We ran r2SCAN on the (001) surface of monoclinic InGaO3 (C2/m) (11.8 Å film) and found that its ionization energy is 6.8 eV.
We ran HSE06@PBE on a (10-10) film of AlN (about 8 Å thick, with In for the outermost Al) and found that its ionization energy is 5.6 eV.
When a thin (010)-oriented layer of zirconia (about 8 Å thick) is calculated with PBE, the ionization energy is 3.7 eV.
We ran PBEsol on the trigonal barium hafnium sulfide (11-20) surface (P3m1) (6.7 Å film) and found that its ionization energy is 5.4 eV.
We ran PBEsol on the orthorhombic calcium fluoride (010) surface (Pnma) (3.6 Å film) and found that its ionization energy is 9.2 eV. Experiment gives CaF2 (Fm-3m) an ionisation energy of 11.96 eV (printed as work function, counted from valence band top).
We ran PBE+D3(BJ) on a nanosheet of rhombohedral Pt2PBr (R3m) (3 layers) (remark: doubtful) and found that its ionization energy is 5.5 eV.
When the (100) surface of Pb4SSe2Te (C2/m) (21.3 Å film) is calculated with PBEsol, the ionization energy is 5.1 eV.
We ran HSE06 on a nanosheet of In2AlGaSe4 and found that its ionization energy is 5.8 eV.
We ran PBE on the trigonal ScInAl2N4 (11-20) surface (P3m1) (8.3 Å film) and found that its ionization energy is 4.8 eV.
When the hexagonal potassium phosphide (0001) surface (P6_3/mmc) (15.2 Å film) is calculated with PBE, the ionization energy is 2.1 eV.
We ran PBEsol on the tetragonal SnGeO4 (100) surface (P-42_1m) (6.9 Å film) and found that its ionization energy is 8.0 eV.
When the trigonal SnSi2CGe2 (11-20) surface (P3m1) (7.6 Å film) is calculated with HSEsol, the ionization energy is 5.0 eV.
When the trigonal GeSiCSn (11-20) surface (P3m1) (7.4 Å film) is calculated with RPBE, the ionization energy is 4.5 eV.
We ran PBE on the orthorhombic zinc chloride (100) surface (Pna2_1) (12.8 Å film) and found that its ionization energy is 7.1 eV.
When the tetragonal Ga2AlAs2Sb (100) surface (I-4m2) (8.4 Å film) is calculated with PBE+D3(BJ), the ionization energy is 4.8 eV.
When a nanosheet of 3R-molybdenum diselenide (R3m) (5 layers) is calculated with LDA (remark: doubtful), the ionization energy is 5.2 eV.
We ran LDA on a thin (110)-oriented layer of boron phosphide (about 8 Å thick) and found that its ionization energy is 5.8 eV.
We ran HSE06@PBE on a sheet of HfO2 (P-3m1) (3 layers) and found that its ionization energy is 9.1 eV.
We ran r2SCAN on the monoclinic BaSnS2 (010) surface (P2_1/c) (12.0 Å film) and found that its ionization energy is 3.8 eV.
When a neutral tellurium antisite on the tungsten site in a sheet of tungsten ditelluride (36-atom cell) is calculated with HSE06, the ionization energy is 4.8 eV.
We ran PBE+D3(BJ) on the (11-20) surface of wurtzite InN (P63mc) (5.4 Å film) and found that its ionization energy is 5.1 eV.
When the rhombohedral LaAgO2 (11-20) surface (R-3m) (3.8 Å film) is calculated with PBE, the ionization energy is 4.7 eV.
We ran PBE on the β-silicon nitride (0001) surface (7.3 Å film) and found that its ionization energy is 5.9 eV.
We ran r2SCAN on a (001) film of TiO2 (about 9 Å thick, with S for the outermost O) and found that its ionization energy is 7.5 eV.